{"formula": "In2PSb", "sg": "P3m1", "xc": "PBEsol", "calculated bandgap energy [eV]": 0.00}
{"formula": "As4Se5", "sg": "P2_1/m", "xc": "HSE12s", "calculated bandgap energy [eV]": 2.10}
{"formula": "Pt2V", "sg": "I4_1/amd", "case": "same cell size and shape as MnPt2", "xc": "PBEsol", "calculated bandgap energy [eV]": 0.00}
{"formula": "LaMg2Ba", "sg": "Fm-3m", "case": "same cell size and shape as CaMg2La", "xc": "r2SCAN", "calculated bandgap energy [eV]": 0.00}
{"formula": "Cd8IrCu3", "sg": "Pm-3m", "xc": "HSE06", "calculated bandgap energy [eV]": 0.00}
{"formula": "C4S6", "sg": "P21/c", "case": "at 6 GPa", "xc": "HSE06+D3(BJ)", "calculated bandgap energy [eV]": 1.64}
{"formula": "In3YB4O12", "sg": "R32", "case": "at 16 GPa", "xc": "GW (G0W0@r2SCAN)", "calculated bandgap energy [eV]": 6.43}
{"formula": "C5H4N2O3Se2", "sg": "P-1", "xc": "N12-SX", "calculated bandgap energy [eV]": 2.97}